At the r²SCAN + spin-orbit coupling level, ZnO in #186 (remark: The undoped crystal's own electrons and holes change the coefficient by 10 μV/K or more up to 10¹⁸ per cm³ at 900 K, and the second set's often at heavier doping and lower temperature too. Those values hang on the gap, and on giving electrons and holes the same relaxation time. r2SCAN usually makes a gap too narrow. HSE06 gives these bands a gap of 2.43 eV) shows an intrinsic a-axis conductivity normalised by the relaxation time τ at 600 K of 0.00011 ×10¹⁸ per Ω m s, an intrinsic a-axis conductivity normalised by the relaxation time τ at 900 K of 0.0082 ×10¹⁸ per Ω m s, an undoped electrical conductivity over relaxation time along the c axis at 600 K of 0.00010 ×10¹⁸ per Ω m s and an undoped electrical conductivity over relaxation time along the c axis at 900 K of 0.0079 ×10¹⁸ per Ω m s.
According to DFT-r2SCAN, NiCoSi4 in #123 has a S11 + S12 at 0 K of 4.33 1/TPa, an elastic compliance S13 at 0 K of -2.50 1/TPa and an elastic compliance S33 at 0 K of 6.80 1/TPa.
According to HSE06 + spin-orbit coupling, electron transport in ordered Mg0.5Cd0.5Se in #26 has a Seebeck coefficient at 300 K and a carrier concentration of 1e+18 cm⁻³ of -271 μV K⁻¹, a Seebeck coefficient at 300 K and a carrier concentration of 1e+19 cm⁻³ of -105 μV K⁻¹ and a Seebeck coefficient at 300 K and a carrier concentration of 1e+20 cm⁻³ of -27 μV K⁻¹.
At the r²SCAN+rVV10 level, GeP in #166 shows a mean vibrational wavenumber of the Ge sublattice of 193 cm^-1 and a mean vibrational wavenumber of the P sublattice of 290 cm^-1.
At the r²SCAN and r²SCAN+rVV10 level, AgBSe2 in C2/m shows a highest polar longitudinal optical phonon frequency of 819 cm^-1.
At the r²SCAN+rVV10 and r²SCAN level, HgCdS2 in I-42d (remark: signs depend on the cell's orientation) shows a piezoelectric constant d14 of 22.1 pC/N and a piezoelectric constant d36 of 25.0 pC/N.
At the DFT-r2SCAN level, Ag2MgSiSe3S in Cm (at 300 K) shows an intragranular κ_lat along the a axis (grain size 100 nm) of 0.73 W/m·K, a b-axis κph within one 100 nm crystallite of 0.58 W/m·K and a lattice contribution to the thermal conductivity along c within one grain of size 100 nm of 0.54 W/m·K.
At the HSE06 + spin-orbit coupling level, electron transport in Zr2BaF10 in #15 shows a Seebeck coefficient at 900 K and a carrier concentration of 1e+18 cm⁻³ of -764 μV K⁻¹, a Seebeck coefficient at 900 K and a carrier concentration of 1e+19 cm⁻³ of -565 μV K⁻¹, a Seebeck coefficient at 900 K and a carrier concentration of 1e+20 cm⁻³ of -367 μV K⁻¹ and a Seebeck coefficient at 900 K and a carrier concentration of 1e+21 cm⁻³ of -168 μV K⁻¹.
At the r²SCAN+U level, Ni2Y2O7 in #227 (T = 300 K) shows a wavenumber below which vibrational modes carry 50% of the heat current of 70 cm^-1 and a wavenumber below which vibrational modes carry 90% of the heat current of 254 cm^-1.
At the r²SCAN+rVV10 level, PtTl2Br2Cl4 in #139 shows a largest phonon frequency in the Brillouin zone of 339 cm^-1, a DOS-weighted average phonon frequency ωav of 131 cm^-1, an equivalent Debye temperature for the first phonon frequency moment of 252 K, a max. phononic bandgap width of 68 cm^-1, a zero-point energy (ZPE) of 24.5 meV atom⁻¹ and a heat capacity per unit mass at constant volume and 298 K of 0.236 kJ/(kg K).
According to DFT-r2SCAN, ordered Hf0.75Ti0.25O2 in #121 has a frequency of the most intense Raman mode of 318 cm^-1, a Raman peak area percent (strongest line) of 25, a scattering efficiency per unit path length and solid angle of the strongest Raman peak of 270 ×10⁻⁹ per cm per sr, a Raman scattering efficiency integrated over the whole spectrum of 1100 ×10⁻⁹ per cm per sr and a ⟨ε∞⟩ of 5.00.
According to DFT-r2SCAN, NbO-type WN has a mean vibrational wavenumber of the W sublattice of 147 cm^-1 and a mean vibrational wavenumber of the N sublattice of 582 cm^-1.
According to r²SCAN+rVV10 and r²SCAN, PdGeSe3 in #12 has a wavenumber of the most intense infrared band of 247 cm^-1, an IR intensity of the most intense mode of 199 km/mol, an infrared intensity sum of 436 km/mol and a highest polar longitudinal optical phonon frequency of 310 cm^-1.
At the HSE06 + spin-orbit coupling level, SnSe2 in #227 shows a carrier concentration n = p in the undoped material at 600 K of 2.5e+16 per cm³ and a carrier concentration n = p in the undoped material at 900 K of 9.4e+17 per cm³.
At the HSE06 + spin-orbit coupling level, electrons in SiTeS in P21/c shows a Seebeck coefficient at 600 K and a carrier concentration of 1e+18 cm⁻³ of -661 μV K⁻¹, a Seebeck coefficient at 600 K and a carrier concentration of 1e+19 cm⁻³ of -462 μV K⁻¹, a Seebeck coefficient at 600 K and a carrier concentration of 1e+20 cm⁻³ of -266 μV K⁻¹ and a Seebeck coefficient at 600 K and a carrier concentration of 1e+21 cm⁻³ of -91 μV K⁻¹.
At the DFT-PBEsol level, Ni3Cu in Pmmm shows an EPC constant λ for minority-spin electrons of 0.26 and an electron–phonon transport coupling constant λtr for minority-spin carriers of 0.32.